With r2SCAN+rVV10, we obtain for Sr-substituted Pbca HfO<sub>2</sub> (antipolar orthorhombic), Sr/(all cations) = 3.12%, compensating O vacancy site fraction = 1.56% (-1% biaxial strain relative to the polar phase's (111) plane, lowest-energy orientation for this phase, one Hf<sub>31</sub>SrO<sub>63</sub> SQS cell) a mean Bader charge of Sr of 1.59 e, a mean Bader charge of Hf of 2.72 e and a mean Bader charge of O of -1.37 e.
Calculations on Hf<sub>0.5</sub>Zr<sub>0.5</sub>O<sub>2</sub>:Sr (Pca2₁, 3.12% cation-site substitution, 1.56% of O sites vacant for charge balance) ((111) growth plane, +1% biaxial strain, disorder represented by a single quasi-random Zr<sub>16</sub>Hf<sub>15</sub>SrO<sub>63</sub> supercell) with r2SCAN+rVV10 yield a mean Bader charge of Sr of 1.59 e, a mean Bader charge of Hf of 2.73 e, a mean Bader charge of Zr of 2.69 e and a mean Bader charge of O of -1.36 e.